Crystal & Symmetry & System & Method & Calculated band gap [eV] \\
\hline
LaRhNiGa2 & I-4m2 & - & HSE & 0.0 \\
CoCuIn$_{3}$ & P3m1, #156 & under biaxial strain of +3% in the (11$\bar{2}$0) plane & GGA-PBEsol & 0.0 \\
Ag$_{2}$AlBS$_{4}$ & I$\bar{4}$, #82 & +1.5% biaxial strain parallel to (001), zero out-of-plane strain & PBEsol0 & 3.7 \\
IrBiTe & P213 & - & LAK & 0.6 \\
Mg2S3O & P21 & - & DD-PBE0 & 3.1 \\
CdSnZn$_{2}$Te$_{4}$ & I$\bar{4}$, #82 & under uniaxial strain of +0.75% in the [001] direction & r²SCAN+D3(BJ)-ATM & 0.6 \\
BaSrO4 & Cmmm & - & HSE & 4.2 \\
Ba$_{2}$TcH$_{7}$ & Cm, #8 & shear strain of +4.5% between the [001] and [010] directions & B1WC & 2.7 \\